[DFT (LDA)] BSb, 2D form, -1% biaxial strain in its plane: electron affinity = 4.4 eV
[MACE-MPA-0 (machine-learned potential)] monoclinic BaPbZr2O6 (barium lead zirconium oxide) (#6): softest optical mode frequency at q = 0 (negative if unstable) = -27.04 cm-1